First-principles data

r²SCAN run on RuTaNbC (P6̄m2) (remark: doubtful) finished: 300 K lattice-scattering resistivity in the basal plane = 46.66 μΩ·cm, c-axis ρ_e-ph at 300 K = 118.5 μΩ·cm, dimensionless electron–phonon coupling λ_el-ph = 1.200, electronic mean free path ℓ at 300 K = 1.926 nm
GGA-PBEsol run on Zr₅C₂N₃ (P6̄m2), on the lattice of Nb5C2N3 finished: 300 K lattice-scattering resistivity in the basal plane = 49.30 μΩ·cm, c-axis ρ_e-ph at 300 K = 26.28 μΩ·cm, dimensionless electron–phonon coupling λ_el-ph = 0.637, electronic mean free path ℓ at 300 K = 3.584 nm
r²SCAN run on Y3Si2 (P4/mbm) finished: 300 K lattice-scattering resistivity in the basal plane = 87.21 μΩ·cm, c-axis ρ_e-ph at 300 K = 108.9 μΩ·cm, dimensionless electron–phonon coupling λ_el-ph = 0.632, electronic mean free path ℓ at 300 K = 2.542 nm
GGA-PBEsol run on W₃HfTa (I4mm), on the lattice of TaNbW3 finished: 300 K lattice-scattering resistivity in the basal plane = 7.455 μΩ·cm, c-axis ρ_e-ph at 300 K = 12.40 μΩ·cm, dimensionless electron–phonon coupling λ_el-ph = 0.422, electronic mean free path ℓ at 300 K = 9.023 nm